MnBi3S6 (P2_1/m, No. 11)
functional: DFT (r2SCAN)
nearest neighbours (Mn–S): 2.31 Å
nearest neighbours (Bi–S): 2.55 Å